Calculated properties

AgCu<sub>2</sub>AsSe<sub>4</sub> (No. 121) by hybrid DFT (HSE06) (remark: doubtful) → calculated smallest direct gap 0.595 eV
IF<sub>3</sub> (No. 2) by r²SCAN+D3(BJ) → calculated smallest direct gap 1.954 eV
perfluoronaphthalene (C<sub>10</sub>F<sub>8</sub>), uniaxial strain ε = +2.4% along [010] by HSE06+D3(BJ) → calculated smallest direct gap 4.104 eV, energy relative to the unstrained cell 0.151 meV/atom, uniaxial stress, positive in tension 0.192 GPa
C<sub>2</sub>N<sub>2</sub>O<sub>3</sub> (No. 62) by DD-RSH-CAM → calculated smallest direct gap 7.256 eV
AgAlGeO<sub>4</sub> (No. 82), (001) plane strained biaxially by -1.2% by hybrid DFT (HSE06) → calculated smallest direct gap 2.440 eV
C<sub>10</sub>H<sub>6</sub>Te<sub>2</sub> (No. 2), (001) plane strained biaxially by -1.2% by HSE06+D3 → calculated smallest direct gap 2.863 eV, hole mass (harmonic mean over directions) 1.848 m_e
CaMgCu2P2 (P-3m1) by HSE12s (remark: doubtful) → calculated smallest direct gap 1.558 eV
Sr<sub>2</sub>LaNbO<sub>6</sub> (No. 12) by hybrid DFT (HSE06) → calculated smallest direct gap 4.951 eV
Ag<sub>2</sub>CdSnTeS<sub>2</sub>Se (No. 8), uniaxial strain ε = -1.2% along [010] by hybrid DFT (HSE06) → calculated smallest direct gap 0.769 eV, energy relative to the unstrained cell 0.630 meV/atom, uniaxial stress, positive in tension -0.569 GPa
Sn2GeSe6 (R-3) by r²SCAN+rVV10 → calculated smallest direct gap 0.804 eV
LaY<sub>3</sub>Hf<sub>4</sub>O<sub>14</sub> (No. 166), -1.5% (0001) biaxial strain, out-of-plane dimension fixed by hybrid DFT (HSE06) → calculated smallest direct gap 5.176 eV, mean in-plane stress, positive in tension -7.177 GPa
NaBrF6 (R-3m) by DFT (PBEsol) → calculated smallest direct gap 3.781 eV